Computed values

When the (010) surface plane of Cd2PbSe3 [C2/c, No. 15] (12.3 Å thick layer) is calculated with DFT-HSE06, the calculated energy band gap is 1.31 eV.
We ran DFT-r2SCAN on Sn_Al (next to 9 Al and 3 Zn) in Ag3Al6Zn2 [R-3m, No. 166] (1-in-24 replacement) and found that its lattice constant a is 2.912 Å, its unit-cell parameter c is 73.15 Å, its average distance from the impurity site to the 12 nearest atoms is 2.906 Å and its change in average atomic volume is 1.512 %.
When GeMg2Se4 [I-42m, No. 121] is calculated with evGW0@r²SCAN, the calculated widest DOS gap near the Fermi level E_F is 3.661 eV and the calculated energy of the lowest unoccupied state relative to the highest occupied state is 3.661 eV. When GeMg2Se4 (orthorhombic, Pnma) is measured, the band gap is 2.02 eV (single crystal).
We ran DFT-PBEsol on v_Sr⁰ in Cl2O2Pb2Sr [C2/m, No. 12] (28-atom simulation cell) and found that its total spin moment m_s of the cell is 2 μ_B and its largest on-site spin moment is 0.244 μ_B.
We ran r²SCAN+D3(BJ) on v_Ta⁰ in Hf3N4Ta [Pmm2, No. 25] (32-atom supercell, referenced to the pure elements) and found that its ΔE_f is 2.23 eV.
When the (110) surface of Sc4CoCu3 [P4/mmm] (8.9 Å film) is calculated with HISS (remark: doubtful: it includes the strain energy of another functional's geometry), the specific surface energy is 1.52 J/m2.
When Ge_Sn in velikite (Cu2HgS4Sn) (1-in-4 replacement) is calculated with DFT-PBEsol, the energy of substitution is 0.07 eV.
When Ta substituting for Ti in Ca4TiN4 [P-1] (1 in 4) is calculated with DFT-PBEsol (remark: doubtful), the total spin moment m_s of the cell is 0.109 μ_B and the largest on-site spin moment is 0.009 μ_B.